tetragonal SnHg3S4 (I-42m)
functional: r2SCAN
volume per atom: 27.8 Å³/atom

ilmenite-type ZnSnO3 (R-3), Na substituting for Zn, 1 in 8
functional: PBEsol
total spin magnetic moment of the cell: 1 Bohr magnetons
highest spin magnetic moment among all atomic sites: 0.044 Bohr magnetons

tetragonal Ti2Fe (I4/mmm)
functional: EAM (force field)
remark: doubtful: it relaxed to a cell whose proportions differ from the given one's by over 8%
minimum optical phonon frequency ω_min at the Γ point (imaginary modes negative): 212.6 cm⁻¹

InSb5Se4Te5, nanosheet
functional: r2SCAN
unit cell dimension a: 4.148 Å
unit-cell parameter b: 11.13 Å
thickness t measured between outermost atomic centres: 7.465 Å

orthorhombic MnFe3B4 (Pmm2), Zn(Fe) (site 3 of 3), substituted fraction x = 1/12
functional: HSE06
mean density of states in a window of roughly ±0.4 eV centred on EF: 0.232 states/eV per atom
spin polarization around the Fermi energy: -29.70 %
total spin magnetic moment of the cell: 33.55 Bohr magnetons
highest spin magnetic moment among all atomic sites: 2.772 Bohr magnetons

hexagonal SrAs (P-6m2), (11-20) slab, 14.4 Å thin film
functional: LDA
calculated band gap Eg: 0.00 eV

orthorhombic In2GaBAs4 (Pmm2), N(As) (next to 2 B), substituted fraction x = 1/16
functional: r2SCAN
energy of substitution: 0.08 eV

monoclinic Pt4S3Se3Te2 (Cm)
functional: LDA
mean density of states in a window of roughly ±0.4 eV centred on EF: 0.341 states/eV per atom